Calculated properties

We ran r²SCAN+rVV10 on a RbKPbSnBr2Cl4(11-1) slab (P-1) (remark: perhaps lowered by a distortion) and found that its specific surface energy is 0.24 J m⁻².